Compound, System, Functional, Remark, Result
m-hafnia, "(Y_Hf + Cu_i) complex, charge +2, atom: Y with 7 O at 2.16 to 2.34 Å, part of the defect", PBEsol ΔSCF on r²SCAN geometries, "such values missed their lab check, which had only other elements", Y 3d core-level binding energy shift relative to substitutional Y on the Hf site in charge state -1 0.83 eV
non-crystalline SiO2 with free OH at an areal density of 1.4 nm⁻², "etch step (*O)3Si(OH) + HF(g) + NH3(g) → (*O)2SiF(OH) + *OH + NH3(g) (HF breaking the Si-O back bond, with NH3 as the proton's relay), surface Si with pre-reaction bonds to O of 1.62, 1.63, 1.65 and 1.66 Å, of which the 1.66 Å one breaks, lateral cell area 1.45 nm²", r²SCAN+rVV10, "this method missed its lab check on barriers; a higher saddle may lie on the way; one patch of a glass that a learned potential made; one site of one small amorphous model; the saddle covers only a later part of the step; the saddle covers only part of the step; the saddle may be that of another motion; the surface is metastable, as it has a lower form", "backward activation energy Ea,b (adsorbed products as reference) 1.25 eV"
amorphous In-Ga-Zn oxide (In:Ga:Zn = 4:2:3), "O atom (bonded to 1 In and 3 Zn; 2.94 Å from the defect) at an O vacancy (charge 0; the missing O was bonded to 1 In, 1 Ga and 2 Zn; nearest metals Ga at 1.5 Å, Zn at 1.7 Å, Zn at 2.1 Å, In at 2.4 Å and Zn at 3.4 Å)", r2SCAN, such values missed their lab check; a learned potential made the glass, ¹⁷O QCC (C_Q) 2.12 MHz; electric field gradient asymmetry parameter 0.33
a-InGaZnO4 terminated by OH at an areal density of 6.9 nm⁻², "gain peak (mostly the antisymmetric C-H stretch of CH3 bonded to C) in the infrared difference spectrum (after less before, reacting groups only, field normal to the surface, 20 cm-1 line width) of the step O-H* + ZnEt2 → O-ZnEt* + C2H6, 1.2 nm² per periodic cell", r²SCAN+rVV10, "such values missed their lab check in r2SCAN+rVV10; one small patch, and a learned potential made the glass; noisy force constants; the product may have lower forms", ω_harm 3053 cm^-1
"Ru(0001), with a full layer of H in fcc hollows", "C atom (in C16H41HfN4, which has no bond to the surface; bonded to 3 H and C; one of 8 alike) of reacted Hf(NEt2)4 (turned into C16H41HfN4 (with H from the slab, with no bond to the surface)), coverage 0.63 per nm²", PBEsol ΔSCF on r²SCAN+rVV10 geometries, "its lab check passed, but had no case like this; other products may be lower; the hole is probably overscreened in this small cell", "EB(C 1s) (EF = 0, calibrated to one experimental line) 285.16 eV"
gaseous Cu(NH2)2I, -, ωB97X-D3(BJ), spin-contaminated, dipole moment 1.75 D
V_O defect in the interface region of Al2SiO5 on GaN(0001), "d = 1.1 Å into a-Al2SiO5 from interface 2 (GaN N face (000-1) / Al2SiO5), site bonded to 2×Al + 1×Si", HSE06, one site in one model; a metastable level; this method missed its lab check, (+1/0) charge transition level above the VBM of GaN 1.83 eV; energy from the +1/0 defect transition level up to the GaN CBM 1.39 eV; Fermi level above the amorphous Al2SiO5 VBM at which charge states +1 and 0 have equal formation energy 2.76 eV; trap level (+1/0) below EC of a-Al2SiO5 2.96 eV
4H-SiC(0001) slab whose top-layer Si atoms are each capped with a single H, "etch step (*C)3Si• + HCl(g) → (*C)3SiCl + H(g) (the dangling bond taking Cl from HCl), A_cell = 0.98 nm²", HSE06-D3(BJ)//r²SCAN+rVV10, not checked against measurements; on the hexagonally stacked one of this polytype's two terraces, ΔE_ads prior to reaction (< 0 when bound) -0.17 eV; ΣE(isolated products) − ΣE(isolated reactants) -0.41 eV; energy of the adsorbed products relative to the separated reactants -0.42 eV; desorption energy of the gas-phase product 0.01 eV